Task: estimate the r2SCAN meta-GGA result for Ca2NbO6Y in Pc, no. 7.
Answer: C11 212 GPa, C12 99.6 GPa, C13 68.9 GPa, C22 267 GPa, C23 88.4 GPa and C33 180 GPa